With DFT (PBEsol), we obtain for Ni diffusion along the coincidence interface of Cu(111) with β-Si3N4(0001) (matched at 9:1 surface cells, rotated by 0°, Si3N4 strained by -0.3% and -0.3%) (remark: the same calculation in r2SCAN missed its lab check; an idealized interface) a relative energy of substitutional Ni, referenced to the most stable Ni state there of 0.00 eV, a relative energy of the substitutional Ni–vacancy pair on Cu sites, referenced to the most stable Ni state there of 0.90 eV and a relative stability of the Ni interstitial/interstitialcy (energy above the lowest-energy Ni state there) of 0.48 eV.